Simulation summary

KYCoCl6 (P312)
functional: PBEsol
formation energy: -1.7 eV/atom

Ca2Al2S2Se3 (P-3m1)
functional: r2SCAN+D3(BJ)
formation energy: -1.7 eV/atom